We ran DFT-HSE06 on a nearest-neighbor Ge_Ga–Oᵢ pair in β-Ga₂O₃ (charge 0, spin 1/2, on the Ga site with 4 O at a mean 1.84 Å, about C1 symmetry, nucleus: Ga with 4 O at 1.83 to 1.86 Å, 2.64 Å from the atom with the most spin) (remark: this charge is never the stable one; the isotropic part lacks core polarization) and found that its principal value of A(⁶⁹Ga) closest to zero is -35.4 MHz, its ⁶⁹Ga principal hyperfine coupling constant (second largest in magnitude) is -36.7 MHz and its largest-magnitude principal value of the ⁶⁹Ga hyperfine tensor is -38.1 MHz.
We ran DFT-HSE06 on the Wᵢ defect in GaN (charge +1, spin 1/2, about Cs symmetry, nucleus: Ga with 4 N at 1.89 to 1.98 Å and 1 W at 2.57 Å, 2.57 Å from the atom with the most spin) (remark: the isotropic part lacks core polarization) and found that its principal value of A(⁶⁹Ga) closest to zero is -28.6 MHz, its ⁶⁹Ga principal hyperfine coupling constant (second largest in magnitude) is -35.8 MHz and its largest-magnitude principal value of the ⁶⁹Ga hyperfine tensor is -38.0 MHz.
We ran DFT-HSE06 on the Tiᵢ defect in GaAs (charge +1, spin 3/2, about Td symmetry, nucleus: Ga with 4 As at 2.39 to 2.53 Å and 1 Ti at 2.63 Å, 2.63 Å from the atom with the most spin, mean of 4 alike) (remark: the isotropic part lacks core polarization) and found that its principal value of A(⁶⁹Ga) closest to zero is -6.81 MHz, its ⁶⁹Ga principal hyperfine coupling constant (second largest in magnitude) is -6.81 MHz and its largest-magnitude principal value of the ⁶⁹Ga hyperfine tensor is 6.98 MHz.